Compound, Space group, Case, Method, Result
I-Cu2WS4, I-42m, -, r²SCAN + spin-orbit coupling, intrinsic carrier concentration ni at T = 900 K 2.4e+16 cm⁻³
orthorhombic pentafluorophenylsilver, Cmcm, hole-type charge carriers, r²SCAN + spin-orbit coupling, S at carrier concentration 1e+18 cm⁻³ and T = 600 K 636 μV/K; S at carrier concentration 1e+19 cm⁻³ and T = 600 K 438 μV/K; S at carrier concentration 1e+20 cm⁻³ and T = 600 K 243 μV/K; S at carrier concentration 1e+21 cm⁻³ and T = 600 K 67 μV/K
UVO5, Pbcm, at 600 K, r²SCAN+U, median group velocity of heat-carrying phonons along the direction of highest thermal conductivity 3.7 km s⁻¹; median lifetime of the phonons responsible for heat conduction along the easiest heat-flow direction 2.6 ps
cubic ordered In₀.₇₅Ga₀.₂₅Sb, P-43m, -, r²SCAN+rVV10, average phonon frequency of the In atoms 116 cm^-1; average phonon frequency of the Ga atoms 152 cm^-1; average phonon frequency of the Sb atoms 124 cm^-1